Computed values

β-Si3N4(0001) with 6.0 F and 6.0 NH per nm², band of the N-H stretch of NH bonded to two Si (9 modes per cell), cell covering 1.5 square nanometres by r2SCAN+rVV10 → average length of the bonds undergoing the stretching vibration 1.014 Å, longitudinal Cartesian force constant between the bonded atoms 41.4 eV/Å²
clean Si(111)-2×2 with adatoms, band of the antisymmetric Si-H stretch of SiH2 bonded to two Si (one mode per cell) at the reacting site after the step Si2H6(g) → Si2H5* + H* (at an adatom and the nearest rest atom (bare Si and bare Si)), cell covering 1.5 square nanometres by r2SCAN+rVV10 (remark: the product may have lower forms) → average length of the bonds undergoing the stretching vibration 1.491 Å, longitudinal Cartesian force constant between the bonded atoms 16.1 eV/Å²
OH-terminated α-cristobalite SiO₂(101) with 4.9 single Si-OH groups per nm², band of the O-H stretch of hydrogen-bonded OH bonded to Si (2 modes per cell) at the reacting site before the step Hf-O-H* + SiCl4 → Hf-O-SiCl3* + HCl (earlier: HfCl4 binds at O-H and loses Cl as HCl, then H2O replaces the grafted group's Cl with OH, releasing HCl (three times)), cell covering 1.6 square nanometres by DFT (PBEsol) → average length of the bonds undergoing the stretching vibration 1.004 Å
hydroxylated m-HfO₂(1̄11) surface (OH coverage: 2.3 nm⁻² terminal, 2.3 nm⁻² bridging), band of the O-H stretch of hydrogen-bonded OH bonded to two Hf and Mo (one mode per cell) at the reacting site after the step Mo(CO)6 → Mo(CO)5* + CO, cell covering 1.3 square nanometres by rev-vdW-DF2 (remark: the product may have lower forms) → average length of the bonds undergoing the stretching vibration 1.036 Å
Ge(100)-(2×1) with the dangling bond of each dimer atom saturated by H, band of the antisymmetric N-C stretch of CH3 bonded to N (mixed with the skeletal bend at Hf bonded to Ge and three N; rock of CH3 bonded to N; 3 modes per cell) at the reacting site after the step Ge-H* + Hf(NMe2)4 → Ge-Hf(NMe2)3* + HNMe2, cell covering 1.3 square nanometres by rev-vdW-DF2 (remark: the product may have lower forms) → average length of the bonds undergoing the stretching vibration 1.453 Å
AlN(10-10), with one NH2 on each top Al and one H on each top N, band of the Al-N stretch of NH2 bonded to Al and Mo (mixed with the rock of NH2 bonded to Al and Mo; wag of NH2 bonded to Al; one mode per cell) at the reacting site after the step N-H* + MoO2Cl2 → N-MoO2Cl* + HCl, 0.9 nm² cell by DFT (PBEsol) (remark: the product may have lower forms) → average length of the bonds undergoing the stretching vibration 1.911 Å
Si0.5Ge0.5(100), with OH on each dimer's Si and H on its Ge, on alternate sides of the row, band of the Si-O stretch of OH bonded to Si (mixed with the bend of OH bonded to Si; motion of the slab's own bonds; the lower in wavenumber of 2 such; 4 modes per cell), cell covering 1.2 square nanometres by rev-vdW-DF2 (remark: one random arrangement of the alloy) → average length of the bonds undergoing the stretching vibration 1.678 Å
α-Al₂O₃(0001) (hydroxylated, bridging OH: 15.3 nm⁻²), band of the Al-O stretch of OH bonded to two Al (the lower in wavenumber of 2 such; 2 modes per cell) at the reacting site after the step O-H* + MoOCl4 → O-MoOCl3* + HCl, cell covering 1.4 square nanometres by r2SCAN+rVV10 (remark: the product may have lower forms) → average length of the bonds undergoing the stretching vibration 1.803 Å, longitudinal Cartesian force constant between the bonded atoms 11.6 eV/Å²